Calculated properties

| Crystal | Space group | System | Theory | Remark | Result |
|---|---|---|---|---|---|
| transition state in the aqueous oxidation of the Si-Ge bond of SiH(GeH3)2-GeH3 (a cluster model of SiGe) by H2O2 with HCl | - | 3 further explicit waters, etchant at 1 mol/L, its parts already together, one-step oxidation; at this point: Si-O forms, Ge-O forms, Si-Ge breaks, O-O breaks and 2 H transfers | ωB97M-V/SMD//B3LYP-D4 | - | Wiberg bond order (WBO) of the silicon–germanium bond to the leaving group 0.83; IAO net charge q(Si) of the central atom 0.42 e; charge of the departing Ge atom in the intrinsic atomic orbital basis 0.21 e; Wiberg bond order of the Si–O bond being formed 0.35 |
| AlN | - | pair made of Li on the Al site and Li on the Al site, lowest-energy configuration for each charge state | HSE06 | the pair may not be bound; not checked against measurements | ΔE^f (q = -3, EF = Ev, hydrostatic, ΔV/V0 = -1.5%) 151 meV; ΔE^f (q = -3, EF = Ev, hydrostatic, ΔV/V0 = +1.5%) -168 meV; change in defect formation energy at -2% biaxial strain in the (001) plane for charge state -3, with the Fermi level at the VBM 930 meV; change in defect formation energy at +2% biaxial strain in the (001) plane for charge state -3, with the Fermi level at the VBM -1102 meV; change in defect formation energy at -1% strain under uniaxial stress along [100] for charge state -3, most favorable orientation, Fermi level at the VBM 185 meV; change in defect formation energy at +1% strain under uniaxial stress along [100] for charge state -3, most favorable orientation, Fermi level at the VBM -200 meV |
| o-HfO2 | Pca21, No. 29 | Ce on the Hf site | HSE06 | a charge may not be stable; the carriers may be the host's own; a further charge may be stable; not checked against measurements | lowest stable charge state -2 e |
| reaction AlH(EtCp)* → AlH* + (EtCp)* on Al-terminated NiAl(100) | - | - | harmonic transition-state theory on RPBE//rev-vdW-DF2 | an adsorbate's ring lies on the surface, and has nearly left its metal; the barrier may be far too high, as the path may not begin at the reactant's lowest pose; no saddle, as the path falls straight to the products | base-10 logarithm of the forward reaction rate constant in s⁻¹ at 200 °C 8.4; base-10 logarithm of the forward reaction rate constant in s⁻¹ at 300 °C 9.4; base-10 logarithm of the forward reaction rate constant in s⁻¹ at 400 °C 10.0 |
| H_i defect in amorphous In-Sn-Zn oxide, cation ratio In:Sn:Zn = 3:1:2 | - | structure 3, 145 atoms per cell, EF = EC, μ = ½E(H2) | HSE06 | a learned potential made the glass; the activation energy is too high, to judge by measurements on In-Ga-Zn oxides | E_form,min + E_mig (long-range), charge +1 -0.18 eV |
| zircon (ZrSiO4) | - | Ta on the Zr site | HSE06 | spin-orbit coupling matters here, and is left out; less sure for a partly filled d or f shell; the carriers may be the host's own; a charge may not be stable; the host's gap may be too narrow; this method missed its lab check | (0/-1) CTL above the VBM 6.31 eV; (0/-1) CTL below the CBM 0.15 eV |
| cubic Cu | Fm-3m, No. 225 | solute Ge on the (100) surface, Ge incorporated in the step-edge row by replacing one Cu, Ge–Ge spacing 7.6 Å along the step, steps running along [011] between 11.4 Å terraces on non-reconstructed vicinal (9 -1 1) | PBEsol | converged only to about 0.04 eV | change in work function (Φ − Φ_clean) 0.06 eV |
| surface obtained by adding 13.3 Cl atoms per nm² to bare Al(110) | - | recoil ejection of AlCl from the surface, kick along the outward normal to the group fragment of 1 Al and 1 Cl as a whole with ligands that it shared with its neighbours, which has 6 Al-Al and 1 Cl-Al bonds to the surface and whose Al lies 5.69 Å below the highest atom, 0.90 nm² cell at 0 K | r²SCAN molecular dynamics | this method missed its lab check on differences between elements' cohesive energies; may be off, as the trajectory didn't conserve energy well; it passes close to another atom; the threshold for a recoil of one of its atoms alone could be quite different | threshold kick energy for the Al to escape as Al4Cl10 5.88 eV |
| α-quartz SiO2(0001) with 9.7 geminal silanols per nm² after addition of 4.2 HCl per nm² | - | recoil ejection of Cl from the surface, kick along the outward normal to the Cl atom, which has no covalent bonds to the surface and lies 1.03 Å below the highest atom, 1.44 nm² cell at 0 K | r²SCAN molecular dynamics | not checked against measurements | est. post-escape outward K.E. of HCl (recoil energy 3.45 eV) 1.02 eV; est. post-escape outward K.E. of HCl (recoil energy 4.901 eV) 1.76 eV; est. post-escape outward K.E. of ClH(OH2) (recoil energy 8.168 eV) 3.65 eV |
| β-phase Si3N4(0001) with surface group densities of 6.0 nm⁻² (NH2) and 6.0 nm⁻² (NH) | - | reaction N-H* + FeCp2 → N-Fe(C5H5)* + CpH (first ligand exchange), cell cross-section 1.50 nm² parallel to the surface | HSE06-D3(BJ)//r²SCAN+rVV10 | not checked against measurements; its electronic state is in doubt | reaction energy ΔE, separated reactants → adsorbed products (before desorption) 1.08 eV; product desorption energy -0.12 eV |
| bare Ni(111) substrate | - | ordered monolayer of the carboxylic acid C5H10O2 (R-COOH → RCOO* + ½ H2, R = butyl), grafting density 4.81 molecules/nm², 1 per simulation cell | r²SCAN+rVV10 on rev-vdW-DF2 geometries | not checked against measurements | per-molecule reaction energy ΔEr (from the uncoated surface and gaseous reactant, ΔEr < 0 favorable) -1.46 eV; bare-substrate work function 5.02 eV |
| rhombohedral perovskite LaAlO3 | - | Sb on the Al site, spin magnetic moments of 0 and 1 μB in charge states +2 and +1, respectively | DD-r²SCAN | one charge is never the lowest (negative U); such values missed their lab check | structural relaxation energy of the q = +2 state from the atomic positions of the q = +1 state 1.73 eV; Huang-Rhys parameter for charge state +2, from the relaxed geometry of charge state +1 24; effective phonon energy ħΩ in charge state +2, along the +2/+1 configuration coordinate 70 meV; effective phonon energy ħΩ in charge state +1, along the +2/+1 configuration coordinate 66 meV; emission FWHM at 0 K for hole capture in charge state +1 0.78 eV |
| Tc + Re system (two neutral atoms in free space) | - | lowest-lying state found, classical elastic scattering, repulsive part of the interaction, vs. relative kinetic energy | scalar-relativistic r²SCAN | not checked against measurements | diffusion cross-section Q⁽¹⁾ at E = 100 eV 4.69 Å²; diffusion cross-section Q⁽¹⁾ at E = 300 eV 3.22 Å²; diffusion cross-section Q⁽¹⁾ at E = 1000 eV 1.94 Å²; diffusion cross-section Q⁽¹⁾ at E = 3000 eV 1.09 Å² |
| the aqueous cleavage of the Si-Ge bond of Si(GeH3)(OH)2-GeH3 (a cluster model of SiGe) by water | - | 6 further explicit waters, in pure water, associative path | ωB97M-V/SMD//B3LYP-D4 | this method missed its lab check; ωB97M-V's barriers for Ge and SiGe are far above those from measured etch rates | gas-phase electronic term ΔE‡_gas of the Gibbs energy of activation at 25 °C 14.1 kJ mol⁻¹; continuum solvation contribution to the Gibbs energy of activation at 25 °C -7.9 kJ mol⁻¹; ZPE contribution to ΔG‡ at 25 °C 10.1 kJ mol⁻¹; thermal enthalpy component of the free energy barrier at 25 °C -6.7 kJ mol⁻¹; entropy term (-TΔS) of the free energy barrier at 25 °C 64.2 kJ mol⁻¹ |
| amorphous multicomponent oxide with In, Ga and Zn cations in a mole ratio of 1:2:1 | - | O atom (bonded to 2 Ga and 2 Zn; 3.23 Å from the defect) at an O vacancy holding one H (charge -1; as H on metal; the missing O was bonded to 2 Ga and 1 Zn; nearest metals Ga at 1.4 Å, Ga at 2.1 Å, Zn at 2.6 Å, Ga at 2.9 Å and Ga at 3.1 Å) | r2SCAN | such values missed their lab check; a learned potential made the glass; it may ionize in a larger cell; metals trap two of the electrons, and in HSE06 such forms are almost never as stable as charge +1 | ¹⁷O quadrupole coupling constant (C_Q) -2.98 MHz; quadrupolar asymmetry 0.69 |
| the reaction HCHO* → HCO* + H* on Ru(0001) precovered with 9.8 CO per nm² | - | 1.02 nm² cell | r²SCAN+rVV10//rev-vdW-DF2 | not checked against measurements | ΔEr (each adsorbed species calculated separately) -0.40 eV |
| C at an interstitial site near the interface between (11-20)-oriented 4H-SiC and its SiO2 overlayer | - | 0.7 Å into the 4H-SiC from interface 2, bonded to 1 C + 3 Si at charge +2, bonded to 1 C + 3 Si at charge -2, Fermi level at the VBM of 4H-SiC, against graphite | HISS | one site in one model; includes a wider rearrangement of the stack; the defect moves or rebonds away from this site; not converged with the cell's size; not checked against measurements | formation energy of the defect with charge q = -1 4.81 eV; formation energy of the defect with charge q = -2 7.33 eV |
| solid Mo(iPr-amd)(C5Me5)(C3H9NSi) (C3H9NSi has SMILES C[Si](C)(C)[N-2]) | - | molecular crystal, space group P21/c, Z = 8 in the primitive cell | rev-vdW-DF2 | this method missed its lab check on differences between like compounds; this functional's sublimation energies depend on the pseudopotentials | static-lattice sublimation energy 138.7 kJ mol⁻¹; Δ_subH at 298 K (approximated by static Δ_subE − 2RT) 133.7 kJ mol⁻¹; static sublimation energy without molecular relaxation 142.5 kJ mol⁻¹; monomer relaxation energy E(optimized) − E(crystal geometry) -3.8 kJ mol⁻¹ |
| H-terminated Si(110) (one H per surface Si) after addition of 1.6 HCl per nm² | - | recoil ejection of H from the surface, H bonded to 1 surface Si atom and 1.12 Å lower than the highest atom, initial velocity along the outward normal, 1.25 nm² supercell, T = 0 K | r²SCAN+rVV10 on r²SCAN geometries | the same calculation in r2SCAN missed its lab check on differences between elements' cohesive energies | rigid dissociation energy for loss of neutral H (no atoms relaxed) 3.71 eV |
| one W atom on a perfect, vacancy-free 1T-PtSe2 ML sheet (freestanding) | - | - | HSE06+rVV10 on r²SCAN+rVV10 geometries | not checked against measurements; at its deepest site the atom has taken the place of one Pt, which it pushed off | penetration barrier through the sheet from the most stable site 0.91 eV |
| A-La2O3 | - | pair made of Zr on the La site and an O-site vacancy, charge +2, spin 1/2, on the O site with 4 La at a mean 2.39 Å, about C3v symmetry, nucleus: O with 6 La at 2.59 to 2.82 Å, 2.59 Å from the atom with the most spin, mean of 3 alike | HSE06 | - | principal component of A(¹⁷O) with the smallest absolute value -5.28 MHz; ¹⁷O HFC principal value Aii (second largest in magnitude) -5.34 MHz; principal component of A(¹⁷O) with the largest absolute value -7.80 MHz; core-polarization contribution to the ¹⁷O isotropic hyperfine coupling constant 0.51 MHz |
| bixbyite In2O3 | Ia-3, No. 206 | pair made of Al on the In site and Mo on the In site, charge +2, spin 1/2, on the In site with 6 O at a mean 2.18 Å and the In site with 6 O at a mean 2.19 Å, about C1 symmetry, nucleus: Mo with 6 O at 1.81 to 2.24 Å, part of the defect and with the most spin | r²SCAN on HSE06 geometries | transition-metal guests' couplings missed their lab check; the orbital term is left out, and may be large | isotropic hyperfine coupling constant a_iso of ⁹⁵Mo 87.0 MHz; molybdenum-95 axial hyperfine coupling b (A∥ = a + 2b) 32.0 MHz |
| BAs (F-43m) with a substitutional silicon concentration of 2.3×10²¹ cm⁻³ (6.25% of the arsenic sublattice) | - | without spin-orbit coupling, periodic arrangement of neutral dopant atoms, undoped bulk r2SCAN cell dimensions | TASK on r²SCAN geometries | the same calculation in HSE06 missed its lab check | calculated doped-minus-undoped band gap difference using the host-like band edges -0.087 eV |
| Ni2Al3 | P-3m1 | Mo migration by the vacancy mechanism, on Ni's site, paired with a vacancy of Ni | r2SCAN | this method missed its lab check; an upper bound | Q at fixed vacancy concentration 1.60 eV |